Calculated properties

[r²SCAN+rVV10//rev-vdW-DF2] the reaction Si2H6* → 2 SiH3* on Mo(110) precovered with 3.6 Br per nm², 1.12 nm² cell (remark: the same calculation in rev-vdW-DF2 missed its lab check on clean surfaces' barriers; the barrier may be far too high, as the path may not begin at the reactant's lowest pose; only an estimate, as no saddle converged): E_a,app (from the gas-phase reactant) = -3.87 eV